DFT results

With r²SCAN+rVV10, we obtain for 16-formula-unit wurtzite CaO supercell with 2 Be_Ca (single SQS, relaxed to zero stress) (remark: not checked against measurements; the wurtzite cell's phonons weren't tested) an energy relative to rock salt of 181.8 meV per formula unit.